First-principles data

Mg2NbO6V in R3 by r2SCAN+U → electron eff. mass (ab plane) 10 m0, electron effective mass along the c axis 6.5 m0
CsI2K5O2 in Cmmm by r2SCAN+rVV10 → me* along b 0.31 m0, electron effective mass me* along the a direction 0.41 m0, electron effective mass along the c axis 0.42 m0